First-principles data

r2SCAN meta-GGA predicts that Sc8Sb2TeSeI8 [P2/m, #10] has a calculated VBM–CBM gap of 0.0 eV.

r2SCAN meta-GGA predicts that KSr2Ta3O9 [P4/mmm, #123] has a calculated VBM–CBM gap of 0.0 eV.

HSE06 hybrid DFT gives alpha-cristobalite silicon dioxide a calculated VBM–CBM gap of 7.5 eV. Measurements on SiO2 (amorphous, fused silica) find a band gap of 8.9 eV.

HSE06 hybrid DFT gives K7Pd6Se12I [R3m] a calculated VBM–CBM gap of 1.4 eV.